Simulation summary

PBE run on orthorhombic EuNi2B6 (Cmmm) finished: mass per unit volume = 6.62 g/cc, formation energy ΔEcp relative to the most competing phases = 114 meV/atom, cohesion energy = 5.77 eV per atom, density of states at the Fermi energy = 0.39 per eV per atom